Computed values

Within LAK on r2SCAN geometries, an In atom (neighbours O at 2.07, 2.09, 2.12 and 2.26 Å; nearest metal Ga at 2.81 Å; 2.02 Å from the defect) at an O vacancy holding one H (charge 0; as H on metal; the missing O was bonded to 2 In, 1 Ga and 1 Zn; nearest metals Zn at 1.9 Å, Ga at 1.9 Å, In at 2.0 Å, In at 2.4 Å and Zn at 3.2 Å) in InGaZnO4 (amorphous, quench rate = 3 K/ps) (remark: not checked against measurements; a learned potential made the glass; it may ionize in a larger cell; the isotropic part lacks core polarization; this form is never the stable one in HSE06) is found to have an isotropic ¹¹⁵In hyperfine coupling of 1438 MHz, a principal ¹¹⁵In hyperfine value (smallest in size) of 1369 MHz, a principal ¹¹⁵In hyperfine value (middle in size) of 1376 MHz and a principal ¹¹⁵In hyperfine value (largest in size) of 1570 MHz.